Calculated properties

[PBEsol] Cu2SnSeS2 (#9): bulk elastic modulus = 74 GPa
[HSE06+D3(BJ)] carbon bisulfide (#15): bulk elastic modulus = 6 GPa
[PBEsol] IrCo5 (#189): bulk elastic modulus = 244 GPa
[HSE06] Sc4RuCo (#97), at 4 GPa: bulk elastic modulus = 112 GPa
[PET-OMat-S (machine-learned potential)] TiMoMgC (#186): bulk elastic modulus = 106 GPa
[r2SCAN] Nb4InSnC2 (P-6m2): bulk elastic modulus = 165 GPa
[PBEsol] ZrVSb (#139): bulk elastic modulus = 138 GPa
[SevenNet-l3i5 (machine-learned potential)] Ca2MgGeN (#123): bulk elastic modulus = 68 GPa
[PET-MAD-S 1.6 (machine-learned potential)] Ba2ZnSeO6 (#166): bulk elastic modulus = 117 GPa
[PET-MAD-S 1.6 (machine-learned potential)] RbBaHgBi (F-43m): bulk elastic modulus = 22 GPa
[PET-OMat-S (machine-learned potential)] CdMg4S2Se3 (#119): bulk elastic modulus = 48 GPa
[PET-OMat-S (machine-learned potential)] Pd2Al (#12): bulk elastic modulus = 154 GPa
[HSE06] ScZrNi4Al2 (P-6m2): bulk elastic modulus = 141 GPa
[PBEsol] Ba3PbO4 (#65): bulk elastic modulus = 83 GPa
[PET-MAD-S 1.6 (machine-learned potential)] sodium hexafluorohafnate(IV) (#162): bulk elastic modulus = 49 GPa
[r2SCAN] WPO4 (#63), at 15 GPa (remark: doubtful: the cells may be in different spin or electronic states, so their differences needn't come from the stated change): bulk elastic modulus = 221 GPa